We ran MS1 on Sc4As3Se in Pm-3m and found that its DOS within ~0.4 eV of E_F is 0.244 states/eV per atom.